{"formula": "molybdenum disulfide", "sg": "P4₂/mnm", "xc": "r2SCAN+SOC", "density of states within about 0.2 eV of the Fermi level [states/eV per atom]": 0.601}
{"formula": "MgZrIrIn", "sg": "F-43m", "case": "-1.5% isotropic strain within the (001) plane", "xc": "LAK", "energy relative to the unstrained cell [meV/atom]": 3.798, "mean in-plane stress, positive in tension [GPa]": -1.784}